B on Si's site next to a vacancy of Si in zinc-blende SiGe (F-43m) (an ordered alloy, charge 0, spin 1/2, about Cs symmetry, nucleus: Si with 4 Ge at 2.41 Å, 6.1 Å from the atom with the most spin) was studied in r2SCAN on HSE06 geometries, where its Voronoi atomic spin population ρ equals 0.014 electrons.
Within r2SCAN on HSE06 geometries, a Fe interstitial defect in 4H-carborundum (4H polytype, charge +1, spin 3/2, about C3v symmetry, nucleus: Si with 4 C at 1.81 to 2.01 Å and 1 Fe at 2.15 Å, 2.15 Å from the atom with the most spin, mean of 3 alike) is found to have a Voronoi atomic spin population ρ of 0.011 electrons.
Within PBEsol on HSE06 geometries, Zr substituting for Hf in baddeleyite-type hafnium dioxide (charge -1, spin 1/2, about C1 symmetry, nucleus: Hf with 7 O at 2.03 to 2.24 Å, 3.34 Å from the atom with the most spin) is found to have a Voronoi atomic spin population ρ of 0.055 electrons.
Within PBEsol on HSE06 geometries, Sn substituting for Si next to B substituting for Si in α-quartz silicon(IV) oxide (charge 0, spin 1/2, about C1 symmetry, nucleus: Si with 4 O at 1.60 to 1.65 Å, 3.11 Å from the atom with the most spin) is found to have a Voronoi atomic spin population ρ of 0.000 electrons.
Al substituting for In in c-indium sesquioxide (charge +1, spin 1/2, on the In site with 6 O at a mean 2.19 Å, about C2 symmetry, nucleus: Al with 6 O at 1.93 to 2.00 Å, part of the defect, 1.93 Å from the atom with the most spin) was studied in PBEsol on HSE06 geometries, where its Voronoi atomic spin population ρ equals -0.008 electrons.
Within PBEsol on HSE06 geometries, a Ru interstitial defect in elemental silicon-I (charge 0, spin 1, about Td symmetry, nucleus: Si with 4 Si at 2.33 to 2.39 Å and 1 Ru at 2.44 Å, 2.44 Å from the atom with the most spin, mean of 4 alike) is found to have a Voronoi atomic spin population ρ of 0.120 electrons.
Within DD-PBE0 on HSE06 geometries, La substituting for Hf in hafnium zirconate (Pc) (polar orthorhombic phase, Hf and Zr in alternate (001) planes, charge +1, spin 1, about C1 symmetry, nucleus: La with 8 O at 2.29 to 3.04 Å, part of the defect, 4.7 Å from the atom with the most spin) (remark: a lower, rearranged state exists; the defect's images may have set the spin's place) is found to have a Voronoi atomic spin population ρ of 0.042 electrons.
Within r2SCAN on HSE06 geometries, a vacant N site next to Ti substituting for Si in β-trisilicon tetranitride (P6_3/m) (charge -3, spin 1, on the N site with 3 Si at a mean 1.74 Å, about Cs symmetry, nucleus: Si with 3 N at 1.79 to 1.84 Å and 1 Ti at 2.48 Å, 2.48 Å from the atom with the most spin, mean of 2 alike) (remark: the ground state is unsure) is found to have a Voronoi atomic spin population ρ of 0.114 electrons.
Within DD-PBE0 on HSE06 geometries, N substituting for O in rutile tin(IV) oxide (charge +3, spin 1, about C1 symmetry, nucleus: Sn with 4 O at 1.92 to 2.07 Å and 1 N at 2.22 Å, 2.22 Å from the atom with the most spin) (remark: this charge is never the stable one) is found to have a Voronoi atomic spin population ρ of 0.022 electrons.
Cu substituting for Si in sinoite (disilicon dinitride oxide) (charge -1, spin 1, about C1 symmetry, nucleus: Si with 1 O at 1.59 Å and 3 N at 1.74 Å, 3.06 Å from the atom with the most spin) was studied in HSE06, where its Voronoi atomic spin population ρ equals 0.006 electrons, its Ns↑ − Ns↓ in the atom's PAW sphere equals 0.001 electrons, its site-projected net spin of p character (PAW sphere) equals 0.004 electrons and its d contribution to the site's PAW-sphere spin magnetisation equals 0.003 electrons.
Within HSE06, a vacant P site in zinc blende gallium monophosphide (F-43m) (charge 0, spin 1/2, about Cs symmetry, nucleus: Ga with 3 P at 2.38 to 2.48 Å, 3.64 Å from the atom with the most spin) (remark: this charge is never the stable one) is found to have a Voronoi atomic spin population ρ of 0.130 electrons, a Ns↑ − Ns↓ in the atom's PAW sphere of 0.049 electrons, a site-projected net spin of p character (PAW sphere) of 0.054 electrons and a d contribution to the site's PAW-sphere spin magnetisation of 0.006 electrons.
B on C's site next to a vacancy of C in C (Fd-3m) (charge 0, spin 1/2, about Cs symmetry, nucleus: C with 4 C at 1.54 to 1.56 Å, 2.44 Å from the atom with the most spin, mean of 2 alike, the lower in isotropic coupling's size of 2 such) was studied in r2SCAN on HSE06 geometries (remark: may be spin-contaminated), where its Voronoi atomic spin population ρ equals 0.030 electrons.
Antisite Si on the Hf sublattice in zircon-type hafnium(IV) silicate (charge -1, spin 1/2, about C1 symmetry, nucleus: Hf with 8 O at 2.07 to 2.27 Å, 6.85 Å from the atom with the most spin) was studied in DD-PBE0 on HSE06 geometries, where its Voronoi atomic spin population ρ equals 0.001 electrons.
Within HSE06, Fe substituting for Ti in anatase titanium(IV) oxide (I4_1/amd) (charge -2, spin 2, about D2d symmetry, nucleus: Ti with 6 O at 1.83 to 2.00 Å, 3.75 Å from the atom with the most spin, mean of 4 alike) is found to have a Voronoi atomic spin population ρ of 0.007 electrons, a Ns↑ − Ns↓ in the atom's PAW sphere of 0.001 electrons and a d contribution to the site's PAW-sphere spin magnetisation of 0.008 electrons.
A vacant O site next to Cl substituting for O in monoclinic zirconium oxide (P2_1/c) (charge -2, spin 1/2, on the O site with 4 Zr at a mean 2.21 Å and the O site with 3 Zr at a mean 2.09 Å, about C1 symmetry, nucleus: Zr with 7 O at 2.06 to 2.25 Å, 3.44 Å from the atom with the most spin) was studied in HSE06, where its Voronoi atomic spin population ρ equals 0.009 electrons, its Ns↑ − Ns↓ in the atom's PAW sphere equals 0.002 electrons and its d contribution to the site's PAW-sphere spin magnetisation equals 0.006 electrons.